First-principles data

Task: estimate the SOGGA11 result for the neutral point defect Va(Ni) (12-fold site) in Ni₂Si in No. 59 (36-atom simulation cell, Si-rich chemical potentials) (remark: doubtful: it includes the strain energy of another functional's geometry).
Answer: formation energy E_f -0.48 eV

Q: What does r²SCAN+rVV10 give for the neutral point defect Va(Te) (next to 1 Cr and 3 Cu) in BaCuCrTe₃ in No. 11 (24-atom cell, μi = μi(pure element)) (remark: doubtful: it includes the strain energy of another functional's geometry)?
A: The formation energy E_f is 2.90 eV.

Q: What does SevenNet-0+D3(BJ) (machine-learned potential) give for a neutral Cu vacancy in NaCu2H2Se2O10 in C2/m (34-atom cell, from the pure elements)?
A: The formation energy E_f is 3.93 eV.

Q: What does r²SCAN+rVV10 give for a neutral Os interstitial in RuOsTe4 in P2/m (24-atom cell, from the pure elements) (remark: doubtful: it includes the strain energy of another functional's geometry)?
A: The formation energy E_f is 3.21 eV.

Q: What does LDA give for the neutral point defect Clᵢ in Li₆PO₅Cl in No. 216 (52-atom cell, μi = μi(pure element)) (remark: doubtful: it includes the strain energy of another functional's geometry)?
A: The formation energy E_f is 5.36 eV.

Q: What does r2SCAN give for the neutral point defect Va(Sn) (10-fold site) in Y₃NiSn₅ in No. 157 (27-atom cell, μi = μi(pure element)) (remark: doubtful: a reported test of magnetic order or of stability may not show what is said of it)?
A: The formation energy E_f is 0.47 eV.

Q: What does r²SCAN+SOC give for a neutral S-on-Hg antisite (site 2 of 3) in MgCdHg6S8 in P-42m (32-atom cell, from the pure elements) (remark: doubtful: it includes the strain energy of another functional's geometry)?
A: The formation energy E_f is 2.13 eV.

Q: What does SevenNet-l3i5 (machine-learned potential) give for the neutral point defect Va(N) (site 2 of 6) in YScAlN₃ in No. 156 (48-atom cell, μi = μi(pure element))?
A: The formation energy E_f is 2.55 eV.

Q: What does SCAN+rVV10 give for a neutral C interstitial in YGe in C2/c (32-atom cell, Ge-rich) (remark: doubtful: it includes the strain energy of another functional's geometry)?
A: The formation energy E_f is 1.72 eV.

Q: What does PBEsol give for a neutral H interstitial in CsNaC2 in Pbcm (32-atom cell, from the pure elements) (remark: doubtful)?
A: The formation energy E_f is 1.28 eV.

Task: estimate the r²SCAN+SOC result for the neutral point defect Ga(Ba) in BaAu₃Ga₂ in No. 191 (36-atom cell, μi = μi(pure element)) (remark: doubtful: it includes the strain energy of another functional's geometry).
Answer: formation energy E_f 2.64 eV

Task: estimate the r2SCAN result for the neutral point defect Cd(Te) (site 6 of 6) in Cd₈SSeTe₆ in No. 8 (32-atom cell, μi = μi(pure element)).
Answer: formation energy E_f 3.10 eV

Q: What does r2SCAN give for the neutral point defect Heᵢ in Cr₃N in No. 149 (24-atom simulation cell, N-rich chemical potentials) (remark: doubtful)?
A: The formation energy E_f is 3.34 eV.

Q: What does BEEF-vdW give for a neutral Cu vacancy (site 1 of 2) in MnAuCu6 in P-6m2 (24-atom cell, from the pure elements) (remark: not the ground state; doubtful: it includes the strain energy of another functional's geometry)?
A: The formation energy E_f is 0.60 eV.

Q: What does SG4 give for a neutral Pt-on-Hf antisite in Hf3PtAl3Ge2 in P31m (27-atom cell, from the pure elements) (remark: doubtful: it includes the strain energy of another functional's geometry)?
A: The formation energy E_f is 0.96 eV.

Q: What does optB88-vdW give for the neutral point defect Bᵢ in NbMo₃As₆ in No. 8 (30-atom cell, μi = μi(pure element)) (remark: doubtful: it includes the strain energy of another functional's geometry)?
A: The formation energy E_f is 0.85 eV.